DFT results

SnNi5 (space group C2/m) | r2SCAN | G 71 GPa | elastic modulus 188 GPa
Pb3K2I8 (space group C2/m), Na_Pb | the study of a defect (r2SCAN+rVV10, against HSE06's band edges, with one trapped carrier's self-interaction removed) | formation energy of the defect with the Fermi level at mid-gap, under growth conditions that favour it 0.46 eV
In2ZrMg (space group I4/mmm) | r2SCAN+rVV10 | average volume per atom 22 Å^3/atom
α-W2La2O9 | HSE06 | computed band gap 4.5 eV
(010) Nb5Ta4Ti2 surface (space group P-1) | r2SCAN | surface energy γ 2.5 J/m²
Bi3SbTe6 (space group R-3m), O_i | r2SCAN+rVV10, against HSE06's band edges | defect acceptor level above the valence band edge 0.41 eV | depth ΔE of the deepest defect level from the closer of Ec and Ev 0.31 eV
trizirconium tetranitride (Zr3N4) (space group Pnma), Y_Zr | r2SCAN, against HSE06's band edges | donor energy level below the bottom of the conduction band 1.94 eV | defect acceptor level above the valence band edge 0.05 eV | depth ΔE of the deepest defect level from the closer of Ec and Ev 0.05 eV
AlCdCuS3 (space group Cm) | r2SCAN+rVV10 | D_calc 4.09 g/cc | E_hull (compound itself excluded from the hull) 26 meV/atom | cohesive energy (E_coh) 3.95 eV/atom
inverse spinel dizinc stannate (space group Imma), Al_i | the study of a defect (r2SCAN, against HSE06's band edges) | formation energy of the defect with the Fermi level at mid-gap, under growth conditions that favour it -0.34 eV | midgap interstitial formation energy E_form relative to the elemental phase -4.64 eV
(010) wolframite-type magnesium wolframate surface | r2SCAN+U | semilocal EA 3.32 eV | ionization energy (IE) calculated with a semilocal XC functional 7.27 eV
(331) ReWTa2 surface (space group Fm-3m) | r2SCAN | work function Φ 4.4 eV
CuTi2Sb3 (space group P-4m2) | r2SCAN | heat of formation -0.3 eV/atom
AsSe2S (space group P1) | vdW-DF-cx | computed band gap 0.2 eV
PtRaSi3 (space group I4mm) | r2SCAN | average volume per atom 21 Å^3/atom
MgCu2Sr2O2S2 (space group I4/mmm) | HSE06 | magnetic moment 0.0 Bohr magnetons per atom
AlCu2Pd5 (space group Pbam) | r2SCAN | compression modulus 175 GPa